Relaxed structures from a DFT study of these cases:
- a Si dangling bond (backed by three Si, a centre of the Pb family) with As in place of the Si near the interface of SiO2 on Si(001) (model 3)
- a Si dangling bond (backed by three Si, a centre of the Pb family) near the interface of SiO2 on Si(001) (model 3)

They can include metastable forms and reference structures, such as a clean host or a free molecule. Learned potentials proposed many of the starting structures, and made any amorphous part.

A periodic cell (AsH5O69Si132, charge -2), relaxed in r2SCAN:
207
Lattice="10.8886 0 0 0 10.8886 0 0.5359 0.1607 30.0152" pbc="T T T"
O 2.81 8.191 0.157
O 8.319 2.701 0.261
Si 1.658 7.104 0.647
Si 4.404 4.109 0.676
Si 3.929 9.308 0.664
Si 1.299 1.297 0.761
Si 7.249 1.566 0.82
Si 7.464 7.384 0.823
Si 9.143 9.104 0.794
Si 9.429 3.767 0.873
Si 2.82 5.411 1.879
Si 2.834 0.028 2.002
Si 8.336 5.516 2.005
Si 0.092 8.21 2.006
Si 5.576 8.215 1.976
Si 5.68 2.775 2.094
Si 8.298 10.844 2.135
Si 10.927 2.61 2.209
Si 4.222 6.766 3.297
Si 4.229 1.385 3.364
Si 1.492 4.079 3.351
Si 6.99 4.169 3.439
Si 9.722 6.789 3.418
Si 1.461 9.565 3.386
Si 6.84 9.566 3.449
Si 9.625 1.265 3.562
Si 2.858 2.737 4.713
Si 5.559 5.475 4.747
Si 2.858 8.152 4.659
Si 8.283 8.167 4.704
Si 5.531 0.042 4.793
Si 8.291 2.742 4.783
Si 0.171 5.425 4.76
Si 0.146 10.844 4.842
Si 1.507 1.375 6.115
Si 6.919 1.395 6.136
Si 4.211 4.094 6.097
Si 9.686 4.069 6.126
Si 1.53 6.809 6.089
Si 6.938 6.829 6.107
Si 4.176 9.514 6.092
Si 9.63 9.488 6.133
Si 8.304 5.44 7.436
Si 0.133 8.138 7.44
Si 0.143 2.713 7.478
Si 5.563 2.75 7.463
Si 2.87 5.453 7.459
Si 5.565 8.187 7.451
Si 2.84 10.881 7.452
Si 8.289 10.895 7.458
Si 4.202 1.373 8.792
Si 9.652 1.356 8.839
Si 1.513 4.077 8.819
Si 6.95 4.091 8.818
Si 4.224 6.818 8.835
Si 9.673 6.781 8.805
Si 1.472 9.517 8.808
Si 6.919 9.548 8.825
Si 8.299 8.15 10.114
Si 5.546 10.932 10.149
Si 2.877 2.724 10.166
Si 8.291 2.728 10.183
Si 5.602 5.449 10.17
Si 11.031 5.419 10.152
Si 2.841 8.182 10.167
Si 11.014 10.867 10.174
Si 1.519 1.346 11.508
Si 6.877 1.398 11.543
Si 4.251 4.081 11.535
Si 9.68 4.08 11.537
Si 1.507 6.767 11.514
Si 6.972 6.81 11.524
Si 9.629 9.487 11.502
Si 4.188 9.588 11.513
Si 11.061 2.702 12.838
Si 10.974 8.085 12.824
Si 5.584 8.219 12.784
Si 8.211 10.838 12.793
Si 2.914 5.448 12.874
Si 8.329 5.446 12.898
Si 2.851 10.918 12.93
Si 5.564 2.765 12.975
Si 9.606 1.299 14.047
Si 1.454 9.423 14.133
Si 1.573 4.045 14.204
Si 4.292 6.895 14.186
Si 6.877 9.518 14.243
Si 6.98 4.149 14.325
Si 9.668 6.783 14.313
Si 4.198 1.401 14.371
Si 10.885 10.738 15.359
Si 8.38 2.658 15.502
Si 2.871 8.193 15.526
Si 11.118 5.392 15.561
Si 5.769 5.748 15.619
Si 8.261 8.186 15.616
Si 3.046 2.967 15.736
Si 5.555 10.873 15.672
O 1.051 0.871 16.101
Si 10.108 3.649 16.754
Si 4.22 4.625 16.835
Si 7.258 1.137 16.904
Si 1.81 6.569 16.866
Si 9.4 9.752 16.875
As 3.843 9.791 17.002
Si 0.817 2.013 17.218
O 2.333 2.607 17.237
Si 6.894 7.136 17.227
O 3.021 5.604 17.418
O 8.344 10.899 17.429
O 5.011 4.004 18.128
H 9.706 4.026 18.124
O 6.762 1.993 18.217
O 1.078 7.199 18.189
O 9.996 9.002 18.221
Si 5.352 8.562 18.298
O 11.195 1.24 18.555
Si 6.311 3.406 18.858
O 7.549 4.464 18.905
O 9.552 6.443 18.931
Si 10.618 7.675 18.921
Si 7.971 6.036 19.106
O 5.985 9.815 19.19
O 4.697 7.563 19.453
Si 10.911 1.228 20.132
O 5.845 3.126 20.372
O 11.039 8.107 20.431
O 9.321 1.167 20.504
O 4.663 0.788 20.723
O 0.656 2.58 20.725
O 7.736 6.321 20.716
Si 5.644 10.394 20.667
O 0.686 10.758 20.739
O 3.254 2.952 21.01
Si 4.535 7.673 21.064
Si 4.721 2.333 21.206
O 7.026 10.874 21.337
O 1.588 4.947 21.425
Si 10.922 9.415 21.371
O 3.022 7.254 21.46
O 4.905 9.199 21.491
Si 8.582 0.227 21.609
Si 1.787 3.328 21.586
O 9.338 9.684 21.621
O 5.5 6.678 21.892
Si 6.99 6.113 22.142
Si 2.333 6.071 22.319
O 6.952 4.557 22.621
O 5.213 2.497 22.747
O 0.768 9.154 22.781
O 8.732 0.918 23.056
O 1.56 2.812 23.099
O 3.482 5.259 23.122
O 1.347 6.694 23.433
O 7.658 6.955 23.364
Si 6.193 3.485 23.583
H 1.99 3.251 23.84
Si 0.64 8.05 23.951
O 9.99 7.714 24.215
O 7.218 2.56 24.421
Si 8.091 1.198 24.505
O 5.321 4.321 24.662
Si 3.92 5.114 24.663
Si 8.552 7.207 24.695
O 7.175 10.808 24.947
O 2.731 4.226 25.329
O 4.075 6.568 25.332
O 1.307 8.6 25.297
O 9.327 1.441 25.517
O 8.708 5.814 25.521
O 7.946 8.369 25.659
O 5.431 8.832 25.761
H 2.803 10.562 25.842
Si 6.879 9.56 25.953
O 0.758 2.696 26.181
Si 4.538 7.652 26.449
Si 2.112 9.417 26.444
Si 2.037 3.572 26.643
Si 10.152 2.234 26.658
O 9.341 3.608 26.978
Si 8.969 5.192 27.002
O 3.217 8.373 27.051
O 3.135 2.62 27.339
O 5.305 4.146 27.433
O 6.937 10.182 27.45
O 1.635 4.78 27.622
O 5.388 6.825 27.558
O 1.074 9.958 27.556
O 10.197 6.021 27.684
O 5.377 1.434 27.758
O 7.603 5.375 27.836
O 10.339 1.181 27.877
Si 4.582 2.814 28.04
Si 6.022 5.439 28.134
Si 6.152 0.223 28.534
Si 0.572 5.525 28.594
Si 11.022 10.773 28.603
O 9.925 9.754 29.222
O 1.369 6.723 29.322
O 5.093 10.174 29.319
H 7.707 7.297 29.404
O 7.207 0.928 29.519
O 4.427 3.114 29.618
O 10.879 4.44 29.623
O 5.77 5.346 29.731
H 2.366 2.421 29.807
O 0.993 0.37 29.868

A periodic cell (AsH5O69Si132, charge -1, net moment 1 μB), relaxed in r2SCAN:
207
Lattice="10.8886 0 0 0 10.8886 0 0.5359 0.1607 30.0152" pbc="T T T"
O 2.81 8.191 0.154
O 8.318 2.703 0.255
Si 1.656 7.101 0.626
Si 3.93 9.311 0.645
Si 1.292 1.292 0.739
Si 4.4 4.109 0.655
Si 7.247 1.565 0.797
Si 7.458 7.381 0.797
Si 9.142 9.103 0.771
Si 9.431 3.772 0.852
Si 2.818 5.411 1.866
Si 2.832 0.031 1.987
Si 8.33 5.518 1.99
Si 0.092 8.208 1.99
Si 5.577 8.212 1.962
Si 5.677 2.774 2.077
Si 8.298 10.845 2.119
Si 0.041 2.615 2.193
Si 4.228 1.385 3.349
Si 1.49 4.083 3.34
Si 4.222 6.764 3.283
Si 6.987 4.166 3.423
Si 9.719 6.79 3.402
Si 1.46 9.566 3.37
Si 6.84 9.566 3.434
Si 9.628 1.267 3.543
Si 2.858 2.737 4.707
Si 5.559 5.472 4.739
Si 2.857 8.153 4.652
Si 8.282 8.167 4.702
Si 5.532 0.042 4.783
Si 8.293 2.74 4.775
Si 0.168 5.429 4.753
Si 0.146 10.846 4.832
Si 1.507 1.375 6.108
Si 6.918 1.393 6.128
Si 4.212 4.094 6.091
Si 9.685 4.072 6.118
Si 1.527 6.812 6.082
Si 6.935 6.826 6.1
Si 4.177 9.515 6.083
Si 9.632 9.491 6.126
Si 8.303 5.441 7.436
Si 0.134 8.141 7.442
Si 5.565 8.185 7.449
Si 0.143 2.714 7.476
Si 5.564 2.749 7.463
Si 2.868 5.455 7.457
Si 2.84 10.883 7.451
Si 8.289 10.896 7.458
Si 4.202 1.373 8.793
Si 9.654 1.357 8.838
Si 1.512 4.078 8.817
Si 6.948 4.092 8.819
Si 4.224 6.817 8.833
Si 9.673 6.782 8.803
Si 1.473 9.52 8.809
Si 6.918 9.548 8.821
Si 8.298 8.15 10.121
Si 2.876 2.724 10.172
Si 8.292 2.729 10.19
Si 5.6 5.45 10.177
Si 11.03 5.42 10.157
Si 2.843 8.183 10.173
Si 5.547 10.93 10.155
Si 11.016 10.87 10.181
Si 1.519 1.348 11.518
Si 6.878 1.396 11.546
Si 4.249 4.083 11.544
Si 9.681 4.082 11.544
Si 1.505 6.768 11.519
Si 6.971 6.81 11.531
Si 9.629 9.489 11.506
Si 4.191 9.586 11.522
Si 10.974 8.085 12.837
Si 5.586 8.218 12.802
Si 8.21 10.838 12.807
Si 11.061 2.704 12.855
Si 8.329 5.448 12.913
Si 2.911 5.45 12.889
Si 2.853 10.919 12.945
Si 5.567 2.765 12.987
Si 9.603 1.301 14.062
Si 1.455 9.423 14.145
Si 1.569 4.049 14.223
Si 4.293 6.892 14.201
Si 6.98 4.15 14.339
Si 9.67 6.784 14.327
Si 6.881 9.517 14.258
Si 4.204 1.399 14.385
Si 10.891 10.743 15.378
Si 8.38 2.66 15.525
Si 2.872 8.193 15.544
Si 11.115 5.393 15.587
Si 5.77 5.749 15.64
Si 8.267 8.19 15.635
Si 5.557 10.87 15.692
Si 3.048 2.967 15.754
O 1.06 0.887 16.095
Si 10.112 3.646 16.78
Si 7.258 1.136 16.927
Si 4.221 4.624 16.856
Si 1.81 6.572 16.889
Si 9.408 9.756 16.898
As 3.841 9.794 17.015
Si 0.823 2.008 17.236
Si 6.897 7.14 17.241
O 2.338 2.606 17.252
O 3.021 5.603 17.431
O 8.348 10.901 17.441
O 5.012 4 18.141
H 9.708 4.022 18.149
O 6.762 1.993 18.233
O 1.082 7.205 18.206
O 10.001 9.002 18.238
Si 5.352 8.566 18.314
O 11.197 1.213 18.552
Si 6.313 3.407 18.877
O 7.55 4.466 18.902
O 9.554 6.442 18.933
Si 10.62 7.676 18.943
Si 7.976 6.035 19.118
O 5.983 9.823 19.194
O 4.697 7.562 19.457
Si 10.916 1.22 20.135
O 5.85 3.131 20.388
O 9.326 1.16 20.5
O 11.036 8.105 20.451
O 4.67 0.792 20.732
O 0.663 2.581 20.7
O 7.736 6.322 20.72
Si 5.646 10.396 20.678
O 0.694 10.755 20.748
O 3.257 2.954 21.011
Si 4.533 7.673 21.072
Si 4.722 2.337 21.22
O 7.033 10.866 21.341
O 1.587 4.948 21.413
Si 10.929 9.417 21.391
O 3.019 7.255 21.459
O 4.905 9.199 21.493
Si 8.587 0.23 21.616
Si 1.785 3.33 21.577
O 9.347 9.69 21.644
O 5.499 6.676 21.893
Si 6.989 6.112 22.148
Si 2.33 6.068 22.314
O 6.957 4.557 22.625
O 5.212 2.502 22.76
O 0.78 9.154 22.796
O 8.729 0.94 23.053
O 1.543 2.812 23.086
O 3.482 5.255 23.113
O 1.347 6.685 23.432
O 7.657 6.961 23.363
Si 6.195 3.491 23.592
H 1.983 3.24 23.828
Si 0.644 8.04 23.957
O 9.992 7.707 24.214
O 7.215 2.566 24.436
Si 8.087 1.203 24.504
O 5.325 4.338 24.664
Si 3.916 5.116 24.654
Si 8.553 7.207 24.691
O 7.172 10.808 24.934
O 2.733 4.218 25.317
O 4.057 6.571 25.328
O 1.306 8.579 25.311
O 9.321 1.433 25.522
O 8.7 5.811 25.516
O 7.95 8.369 25.657
O 5.432 8.829 25.743
H 2.795 10.56 25.822
Si 6.878 9.557 25.936
O 0.755 2.692 26.17
Si 4.537 7.655 26.437
Si 2.115 9.415 26.438
Si 2.034 3.569 26.627
Si 10.151 2.232 26.651
O 9.344 3.607 26.979
Si 8.964 5.189 26.994
O 3.228 8.384 27.055
O 3.127 2.617 27.334
O 5.299 4.146 27.426
O 6.934 10.179 27.437
O 5.391 6.826 27.545
O 1.633 4.78 27.606
O 1.085 9.962 27.558
O 5.375 1.435 27.749
O 10.19 6.023 27.68
O 7.602 5.368 27.837
O 10.343 1.187 27.879
Si 4.575 2.813 28.027
Si 6.019 5.44 28.118
Si 6.152 0.222 28.513
Si 0.572 5.526 28.573
Si 11.02 10.771 28.591
O 9.919 9.748 29.203
O 1.367 6.724 29.306
O 5.095 10.176 29.309
H 7.705 7.3 29.379
O 7.208 0.923 29.503
O 4.421 3.109 29.609
O 10.888 4.444 29.614
O 5.762 5.351 29.719
H 2.355 2.403 29.77
O 0.971 0.354 29.88

A periodic cell (AsH5O69Si132), relaxed in r2SCAN:
207
Lattice="10.8886 0 0 0 10.8886 0 0.5359 0.1607 30.0152" pbc="T T T"
O 2.81 8.192 0.147
O 8.317 2.706 0.245
Si 4.397 4.111 0.63
Si 1.653 7.102 0.602
Si 3.93 9.314 0.622
Si 1.285 1.29 0.714
Si 9.14 9.103 0.746
Si 7.246 1.564 0.773
Si 9.43 3.778 0.828
Si 7.453 7.38 0.77
Si 2.817 5.413 1.848
Si 5.576 8.211 1.943
Si 2.83 0.035 1.968
Si 8.324 5.521 1.971
Si 0.091 8.209 1.97
Si 5.673 2.774 2.056
Si 8.298 10.847 2.099
Si 0.044 2.623 2.174
Si 4.228 1.385 3.33
Si 1.49 4.088 3.324
Si 4.222 6.763 3.264
Si 1.459 9.568 3.349
Si 6.984 4.164 3.402
Si 9.717 6.791 3.381
Si 6.842 9.566 3.413
Si 9.633 1.269 3.52
Si 2.856 8.154 4.642
Si 2.858 2.738 4.697
Si 0.166 5.434 4.743
Si 5.56 5.47 4.726
Si 8.282 8.167 4.696
Si 5.534 0.042 4.771
Si 8.295 2.739 4.764
Si 0.147 10.849 4.819
Si 1.507 1.375 6.098
Si 6.919 1.392 6.117
Si 4.213 4.094 6.082
Si 9.685 4.075 6.107
Si 1.525 6.815 6.073
Si 6.933 6.822 6.089
Si 4.179 9.517 6.072
Si 9.635 9.495 6.116
Si 8.302 5.442 7.438
Si 0.135 8.145 7.444
Si 5.565 8.184 7.447
Si 0.144 2.715 7.475
Si 5.566 2.747 7.463
Si 2.867 5.456 7.456
Si 2.841 10.884 7.451
Si 8.291 10.897 7.46
Si 4.204 1.372 8.795
Si 9.657 1.357 8.84
Si 1.512 4.079 8.818
Si 6.948 4.092 8.822
Si 4.226 6.816 8.834
Si 9.674 6.783 8.804
Si 1.475 9.522 8.812
Si 6.919 9.546 8.82
Si 8.298 8.15 10.134
Si 2.877 2.725 10.184
Si 8.294 2.729 10.201
Si 11.031 5.422 10.168
Si 5.6 5.451 10.189
Si 2.845 8.182 10.185
Si 5.551 10.928 10.165
Si 11.02 10.873 10.193
Si 1.521 1.35 11.533
Si 1.505 6.77 11.53
Si 6.971 6.809 11.544
Si 9.631 9.491 11.516
Si 4.196 9.583 11.535
Si 6.881 1.394 11.556
Si 4.25 4.085 11.557
Si 9.682 4.083 11.557
Si 5.589 8.216 12.825
Si 8.211 10.839 12.826
Si 11.062 2.705 12.877
Si 8.331 5.448 12.934
Si 2.91 5.452 12.91
Si 10.975 8.085 12.856
Si 5.571 2.765 13.005
Si 2.856 10.919 12.964
Si 9.602 1.303 14.081
Si 1.568 4.052 14.245
Si 4.295 6.89 14.222
Si 1.458 9.422 14.162
Si 9.672 6.785 14.348
Si 6.886 9.516 14.278
Si 4.209 1.398 14.402
Si 6.982 4.15 14.359
Si 10.896 10.746 15.399
Si 8.383 2.662 15.55
Si 11.116 5.394 15.612
Si 2.875 8.194 15.566
Si 5.774 5.75 15.662
Si 8.273 8.192 15.657
Si 5.559 10.869 15.711
Si 3.052 2.966 15.774
O 1.068 0.901 16.091
Si 10.118 3.644 16.806
Si 7.259 1.135 16.949
Si 4.224 4.623 16.878
Si 1.813 6.574 16.914
Si 9.416 9.758 16.923
As 3.839 9.801 17.029
Si 0.83 2.003 17.253
O 2.344 2.604 17.268
Si 6.9 7.143 17.26
O 3.023 5.602 17.445
O 8.352 10.9 17.454
O 6.761 1.992 18.248
O 5.016 3.998 18.155
H 9.713 4.019 18.173
O 1.086 7.209 18.226
Si 5.351 8.571 18.328
O 10.006 9.001 18.255
O 11.201 1.188 18.552
Si 6.317 3.406 18.897
O 7.554 4.465 18.906
O 9.558 6.441 18.937
Si 10.623 7.674 18.967
Si 7.982 6.032 19.132
O 5.982 9.828 19.198
O 4.692 7.564 19.457
Si 10.921 1.211 20.139
O 5.853 3.131 20.404
O 9.33 1.154 20.496
O 11.034 8.103 20.473
O 4.672 0.792 20.74
O 0.669 2.581 20.68
O 7.738 6.321 20.727
Si 5.648 10.397 20.689
O 0.701 10.752 20.759
O 3.258 2.954 21.015
Si 4.528 7.671 21.076
Si 4.722 2.336 21.234
O 7.038 10.864 21.343
O 1.586 4.949 21.4
Si 10.933 9.418 21.411
O 3.013 7.258 21.456
O 4.908 9.195 21.496
Si 8.591 0.234 21.62
Si 1.782 3.331 21.569
O 9.353 9.696 21.663
O 5.493 6.666 21.885
Si 6.983 6.109 22.153
Si 2.326 6.066 22.308
O 6.957 4.554 22.628
O 5.211 2.499 22.773
O 0.789 9.153 22.813
O 8.727 0.962 23.048
O 1.526 2.813 23.075
O 3.482 5.253 23.102
O 1.346 6.677 23.431
O 7.64 6.965 23.365
Si 6.195 3.493 23.599
H 1.968 3.236 23.819
Si 0.641 8.028 23.961
O 9.987 7.695 24.201
Si 8.085 1.208 24.502
O 7.211 2.57 24.45
Si 3.913 5.119 24.644
O 5.324 4.346 24.666
Si 8.548 7.204 24.685
O 7.175 10.806 24.921
O 2.73 4.217 25.305
O 4.046 6.573 25.321
O 1.289 8.554 25.329
O 9.318 1.428 25.524
O 8.691 5.805 25.508
O 7.955 8.367 25.657
O 5.434 8.827 25.727
H 2.778 10.552 25.793
Si 6.881 9.554 25.92
O 0.752 2.692 26.162
Si 4.536 7.658 26.422
Si 2.112 9.409 26.428
Si 10.15 2.233 26.644
Si 2.032 3.568 26.611
O 9.343 3.606 26.98
Si 8.959 5.186 26.982
O 3.236 8.393 27.051
O 3.124 2.616 27.323
O 5.297 4.147 27.419
O 6.933 10.176 27.423
O 5.391 6.829 27.533
O 1.636 4.779 27.596
O 1.096 9.966 27.561
O 5.375 1.438 27.736
O 10.185 6.025 27.668
O 7.603 5.367 27.837
O 10.346 1.192 27.879
Si 4.572 2.814 28.009
Si 6.018 5.443 28.101
Si 6.152 0.222 28.49
Si 0.571 5.529 28.549
Si 11.018 10.77 28.578
O 9.912 9.743 29.183
O 1.364 6.729 29.289
O 5.095 10.181 29.295
H 7.703 7.303 29.352
O 7.209 0.919 29.488
O 4.415 3.106 29.597
O 10.893 4.451 29.603
H 2.345 2.388 29.734
O 5.758 5.356 29.707
O 0.948 0.342 29.89

A periodic cell (AsH5O69Si132), relaxed in HSE06:
207
Lattice="10.8886 0 0 0 10.8886 0 0.5359 0.1607 30.0152" pbc="T T T"
O 2.824 8.185 0.178
O 8.32 2.707 0.278
Si 4.41 4.119 0.642
Si 1.668 7.095 0.626
Si 3.941 9.308 0.649
Si 1.296 1.28 0.73
Si 7.251 1.563 0.793
Si 7.47 7.38 0.804
Si 9.157 9.107 0.768
Si 9.436 3.776 0.855
Si 2.835 5.415 1.87
Si 2.83 0.022 1.99
Si 8.332 5.518 2
Si 0.102 8.203 1.988
Si 5.588 8.208 1.966
Si 5.676 2.771 2.068
Si 8.306 10.846 2.116
Si 0.054 2.615 2.187
Si 4.231 1.382 3.341
Si 1.501 4.084 3.334
Si 4.233 6.763 3.284
Si 6.986 4.16 3.417
Si 9.726 6.789 3.398
Si 1.464 9.56 3.369
Si 6.85 9.565 3.428
Si 9.64 1.267 3.533
Si 2.864 2.735 4.706
Si 5.566 5.467 4.74
Si 2.863 8.15 4.655
Si 8.289 8.166 4.704
Si 5.539 0.041 4.778
Si 8.3 2.736 4.772
Si 0.176 5.43 4.751
Si 0.152 10.845 4.83
Si 1.512 1.373 6.103
Si 6.924 1.39 6.122
Si 4.217 4.091 6.088
Si 9.691 4.073 6.109
Si 1.532 6.81 6.081
Si 6.94 6.821 6.095
Si 4.185 9.516 6.078
Si 9.638 9.493 6.122
Si 8.308 5.439 7.437
Si 0.14 8.142 7.443
Si 5.57 8.183 7.448
Si 0.147 2.713 7.475
Si 5.571 2.746 7.463
Si 2.872 5.453 7.459
Si 2.846 10.883 7.451
Si 8.294 10.895 7.46
Si 4.209 1.371 8.791
Si 9.66 1.356 8.836
Si 1.515 4.078 8.815
Si 6.952 4.091 8.817
Si 4.229 6.816 8.831
Si 9.678 6.782 8.799
Si 1.478 9.521 8.807
Si 6.922 9.546 8.818
Si 8.301 8.149 10.124
Si 2.88 2.724 10.174
Si 8.295 2.727 10.194
Si 5.604 5.449 10.178
Si 11.034 5.422 10.16
Si 2.846 8.181 10.177
Si 5.554 10.927 10.158
Si 11.022 10.872 10.183
Si 1.524 1.348 11.517
Si 6.883 1.393 11.547
Si 4.253 4.084 11.542
Si 9.683 4.084 11.541
Si 1.507 6.77 11.521
Si 6.973 6.809 11.529
Si 9.634 9.49 11.503
Si 4.196 9.584 11.521
Si 10.976 8.088 12.842
Si 5.587 8.215 12.804
Si 8.213 10.835 12.81
Si 11.064 2.704 12.852
Si 8.33 5.448 12.914
Si 2.915 5.451 12.891
Si 2.857 10.918 12.946
Si 5.569 2.764 12.989
Si 9.608 1.304 14.055
Si 1.46 9.426 14.147
Si 1.568 4.049 14.216
Si 4.297 6.889 14.2
Si 6.979 4.153 14.334
Si 9.667 6.786 14.324
Si 6.882 9.512 14.255
Si 4.206 1.395 14.384
Si 10.891 10.747 15.377
Si 8.382 2.662 15.512
Si 2.881 8.194 15.544
Si 11.117 5.395 15.571
Si 5.772 5.75 15.64
Si 8.256 8.181 15.634
Si 3.042 2.963 15.748
Si 5.558 10.864 15.686
O 1.051 0.882 16.104
Si 10.113 3.651 16.759
Si 4.217 4.62 16.846
Si 7.259 1.139 16.912
Si 1.81 6.571 16.879
Si 9.4 9.751 16.882
As 3.847 9.796 17.006
Si 0.819 2.013 17.236
O 2.332 2.608 17.236
Si 6.892 7.137 17.247
O 3.018 5.6 17.407
O 8.346 10.901 17.411
O 5.018 3.999 18.118
H 9.694 4.045 18.116
O 6.762 2.004 18.204
O 1.07 7.199 18.184
O 10 8.992 18.204
Si 5.35 8.57 18.32
O 11.184 1.245 18.556
Si 6.312 3.407 18.866
O 7.548 4.466 18.887
O 9.55 6.448 18.924
Si 10.617 7.678 18.93
Si 7.979 6.028 19.122
O 5.974 9.83 19.186
O 4.702 7.568 19.457
Si 10.915 1.238 20.142
O 5.84 3.126 20.367
O 11.04 8.126 20.424
O 9.329 1.177 20.512
O 4.671 0.793 20.725
O 0.666 2.595 20.704
O 7.741 6.306 20.717
Si 5.647 10.401 20.675
O 0.695 10.768 20.732
O 3.256 2.953 21.012
Si 4.542 7.678 21.074
Si 4.72 2.336 21.212
O 7.039 10.867 21.322
O 1.596 4.952 21.425
Si 10.931 9.43 21.372
O 3.033 7.252 21.454
O 4.908 9.205 21.487
Si 8.588 0.233 21.611
Si 1.79 3.334 21.583
O 9.351 9.698 21.619
O 5.521 6.696 21.892
Si 7 6.114 22.151
Si 2.338 6.076 22.318
O 6.946 4.562 22.628
O 5.219 2.5 22.745
O 0.777 9.163 22.775
O 8.722 0.922 23.056
O 1.549 2.809 23.086
O 3.486 5.27 23.121
O 1.355 6.707 23.424
O 7.686 6.953 23.358
Si 6.191 3.487 23.585
H 1.974 3.241 23.831
Si 0.653 8.062 23.944
O 10.007 7.726 24.224
O 7.213 2.563 24.422
Si 8.085 1.205 24.502
O 5.312 4.315 24.663
Si 3.918 5.114 24.657
Si 8.57 7.217 24.689
O 7.173 10.817 24.951
O 2.726 4.228 25.32
O 4.077 6.56 25.338
O 1.324 8.617 25.286
O 9.32 1.449 25.514
O 8.724 5.827 25.523
O 7.953 8.376 25.646
O 5.439 8.825 25.753
H 2.814 10.583 25.846
Si 6.881 9.558 25.937
O 0.761 2.689 26.177
Si 4.542 7.652 26.437
Si 2.127 9.426 26.43
Si 10.154 2.236 26.643
Si 2.037 3.57 26.624
O 9.357 3.614 26.981
Si 8.976 5.194 26.992
O 3.23 8.383 27.043
O 3.138 2.629 27.331
O 5.323 4.141 27.434
O 6.928 10.175 27.442
O 1.632 4.768 27.616
O 5.388 6.824 27.555
O 1.09 9.956 27.556
O 10.196 6.021 27.697
O 5.374 1.438 27.773
O 7.613 5.38 27.833
O 10.341 1.178 27.864
Si 4.581 2.821 28.026
Si 6.032 5.443 28.113
Si 6.157 0.222 28.515
Si 0.579 5.521 28.576
Si 11.024 10.769 28.576
O 9.93 9.746 29.208
O 1.382 6.71 29.318
O 5.11 10.182 29.331
H 7.724 7.292 29.389
O 7.216 0.919 29.508
O 4.412 3.13 29.607
O 10.896 4.454 29.634
O 5.78 5.352 29.718
H 2.392 2.383 29.777
O 0.965 0.36 29.871
